the reaction Al(acac)Cl* → AlCl* + acac* on Al-terminated NiAl(100), acac: acetylacetonate by rev-vdW-DF2 (remark: the saddle has no imaginary mode on a rigid slab) => breaking Al-O bond distance at the TS 2.73 Å, net atomic Bader charges summed over the adsorbate in the transition state -2.84 e, zero-point energy contribution to the forward activation barrier 0.00 eV
reaction Al(N(CH3)2)2(acac)* → Al(N(CH3)2)2* + acac* on Al-terminated Ni2Al3(10-11), acac: acetylacetonate by rev-vdW-DF2 (remark: the saddle has no imaginary mode on a rigid slab) => breaking Al-O bond distance at the TS 2.19 Å, net atomic Bader charges summed over the adsorbate in the transition state -2.85 e, zero-point energy contribution to the forward activation barrier -0.06 eV
reaction Al(hfac)(a) → Al(a) + hfac(a) on Cu(111), hfac: hexafluoroacetylacetonate by rev-vdW-DF2 => breaking Al-O bond distance at the TS 3.04 Å, ν_imag of the transition state (magnitude, slab frozen) 63 cm⁻¹, net atomic Bader charges summed over the adsorbate in the transition state -0.04 e, zero-point energy contribution to the forward activation barrier -0.05 eV